crystal; symmetry; theory; remark; result
hexagonal Sm-Rh-Sn compound SmRhSn; P-62m; DFT (r2SCAN); 4f levels left out; calculated band gap 0.0 eV
tetragonal Y-Au-Zn-Al compound Y2Au4Zn3Al; P-4m2; DFT (r2SCAN); -; "imaginary part of the interband dielectric function at 3 eV 7.7; imaginary part of the interband dielectric function at 5 eV 6.9"